Simulation summary

orthorhombic RhPt₂AlGa (Cmmm, #65), superlattice with 1/1 periodicity / HSE06 / computed electronic band gap 0.0 eV
orthorhombic ZrHfSi₂ (Pmn2₁, #31) / WC / computed electronic band gap 0.0 eV
PbSnSe₂, two-dimensional (2D) nanosheet, bilayer, 180° twist, Pb on top of Se / HISS / computed electronic band gap 0.0 eV
rhombohedral CuGeAsS (R3m, #160) / LDA / computed electronic band gap 0.0 eV
cubic perovskite KTaO₃ / LAK / computed electronic band gap 2.9 eV; vs measured: band gap = 3.6 eV (n-type)
tetragonal BaO₂ (I4/mmm, #139) / GW (G0W0@r²SCAN) / computed electronic band gap 4.1 eV
monoclinic Y₂Hf₄C₃N₃ (P2/c, #13), superlattice with 2/2 periodicity / HSE06 / computed electronic band gap 0.0 eV
monoclinic SiGeS₄ (P2₁, #4) / DD-r²SCANH / computed electronic band gap 4.6 eV